Task: estimate the r2SCAN+rVV10 result for a neutral Cr-on-In antisite defect in a sheet of indium chromium sulfide InCrS₃ (vs. pure elements, 20 atoms/cell).
Answer: defect formation enthalpy ΔHf -0.42 eV

Task: estimate the DFT (PBEsol) result for the neutral Zr vacancy in hafnium zirconium nitride Hf₆Zr₂N (Fm3̄m, No. 225) (vs. pure elements, 36 atoms/cell) (remark: doubtful).
Answer: defect formation enthalpy ΔHf 2.71 eV

Task: estimate the DFT (LDA) result for a neutral In-on-La antisite in CaLa2InO (P4/mmm) (30-atom cell, from the pure elements) (remark: doubtful: it includes the strain energy of another functional's geometry).
Answer: defect formation enthalpy ΔHf 1.67 eV

Task: estimate the DFT (r2SCAN) result for the neutral O vacancy (site 3 of 4) in MgCu₂P₂O₈ (C2, No. 5) (vs. pure elements, 52 atoms/cell).
Answer: defect formation enthalpy ΔHf 3.77 eV

Task: estimate the OFR2 result for the neutral O vacancy in lead ruthenium oxide PbRu₂O₆ (P3̄1m, No. 162) (vs. pure elements, 27 atoms/cell) (remark: doubtful: it includes the strain energy of another functional's geometry).
Answer: defect formation enthalpy ΔHf 2.99 eV

Task: estimate the hybrid DFT (HSE06) result for the neutral Ba vacancy in BaSn₂F₅I (Pmma, No. 51) (vs. pure elements, 36 atoms/cell) (remark: doubtful: it includes the strain energy of another functional's geometry).
Answer: defect formation enthalpy ΔHf 9.55 eV

Task: estimate the r2SCAN+SOC result for the neutral Ru vacancy (14-fold site) in intermetallic Hf₃TaRu₄ (P4/mmm, No. 123) (vs. pure elements, 32 atoms/cell) (remark: doubtful: it includes the strain energy of another functional's geometry).
Answer: defect formation enthalpy ΔHf 1.98 eV

Q: What does r2SCAN+rVV10 give for a neutral As-on-In antisite defect (site 2 of 4) in In₇P₃As₄ (Imm2, No. 44) (vs. pure elements, 28 atoms/cell)?
A: The defect formation enthalpy ΔHf is 2.13 eV.

Task: estimate the DFT (r2SCAN) result for a neutral native Sc interstitial in scandium selenide Sc₈Se (P6̄2m, No. 189) (in the selenium-rich limit, using a cell of 27 atoms).
Answer: defect formation enthalpy ΔHf 3.24 eV

Q: What does r2SCAN+SOC give for a neutral As-on-Al antisite defect in In₃AlAs₃Sb (Pm, No. 6) (vs. pure elements, 32 atoms/cell) (remark: doubtful: it includes the strain energy of another functional's geometry)?
A: The defect formation enthalpy ΔHf is 2.03 eV.

Task: estimate the DFT (PBEsol) result for the neutral Y vacancy in intermetallic Y₃In₄ (R3̄, No. 148) (in the yttrium-rich limit, using a cell of 28 atoms).
Answer: defect formation enthalpy ΔHf 1.43 eV

Task: estimate the PET-OMat-S (machine-learned potential) result for a neutral Te vacancy (8-fold site) in PuTe2 (P4/nmm) (24-atom cell, Te-rich).
Answer: defect formation enthalpy ΔHf 0.38 eV

Task: estimate the DFT (r2SCAN) result for a neutral Bi-on-Zn antisite defect in intermetallic Ti₆ZnBi (Pm3̄, No. 200) (vs. pure elements, 32 atoms/cell).
Answer: defect formation enthalpy ΔHf -0.22 eV

Q: What does DFT (r2SCAN) give for the neutral As vacancy (site 2 of 3) in barium magnesium copper arsenide Ba₂MgCu₃As₄ (P4̄m2, No. 115) (vs. pure elements, 30 atoms/cell)?
A: The defect formation enthalpy ΔHf is 0.80 eV.

Q: What does BEEF-vdW give for a neutral Au-on-Ge antisite (site 1 of 2) in Y8AuGe5 (I-4) (28-atom cell, from the pure elements) (remark: doubtful: it includes the strain energy of another functional's geometry)?
A: The defect formation enthalpy ΔHf is 0.86 eV.

Task: estimate the DFT (r2SCAN) result for a neutral Se-on-S antisite defect in RbAg₂PS₂Se₂ (C2, No. 5) (vs. pure elements, 32 atoms/cell).
Answer: defect formation enthalpy ΔHf 0.29 eV

Q: What does BLYP give for the neutral F vacancy (4-fold site) in cesium strontium fluoride CsSrF₃ (P4/mbm, No. 127) (vs. pure elements, 40 atoms/cell) (remark: doubtful: it includes the strain energy of another functional's geometry)?
A: The defect formation enthalpy ΔHf is 7.26 eV.

Task: estimate the DFT (PBEsol) result for a neutral Al vacancy (site 2 of 2) in Ti2TaRu6Al3 (P-3m1) (36-atom cell, from the pure elements).
Answer: defect formation enthalpy ΔHf 5.10 eV

Task: estimate the PET-OMat-S (machine-learned potential) result for the neutral Mn vacancy in chromium manganese silicide Cr₅MnSi₂ (P4̄m2, No. 115) (vs. pure elements, 32 atoms/cell).
Answer: defect formation enthalpy ΔHf 2.49 eV

Task: estimate the r2SCAN+SOC result for a neutral S-on-Se antisite (6-fold site) in Cu2HfSSe2 (P-1) (24-atom cell, from the pure elements) (remark: doubtful: it includes the strain energy of another functional's geometry).
Answer: defect formation enthalpy ΔHf -0.18 eV

Task: estimate the hybrid DFT (HSE06) result for the neutral Si vacancy (site 3 of 5) in GeSi₂ (P4̄m2, No. 115) (in the silicon-rich limit, using a cell of 48 atoms) (remark: doubtful: it includes the strain energy of another functional's geometry).
Answer: defect formation enthalpy ΔHf 3.54 eV

Q: What does DFT (r2SCAN) give for a neutral In-on-Sb antisite defect (site 3 of 5) in In₂Al₄PSb₅ (P1, No. 1) (vs. pure elements, 24 atoms/cell) (remark: doubtful)?
A: The defect formation enthalpy ΔHf is 2.13 eV.

Task: estimate the DFT (PBEsol) result for a neutral La interstitial in SrLaIr (P3m1) (27-atom cell, from the pure elements).
Answer: defect formation enthalpy ΔHf 0.73 eV

Q: What does DFT (r2SCAN) give for a neutral Si-on-Sn antisite (site 2 of 2) in Sn2Si5CGe6 (P1) (28-atom cell, from the pure elements) (remark: doubtful: it includes the strain energy of another functional's geometry)?
A: The defect formation enthalpy ΔHf is -0.49 eV.